Computed values

- Al$_{2}$PbSrO$_{6}$ (Fm-3m): RPA@r2SCAN (remark: doubtful: the cell and its end members may not have kept one structure) energy relative to the composition-weighted average of SrAlO$_{3}$ and PbAlO$_{3}$ in their Pm-3m forms -11.44 meV per atom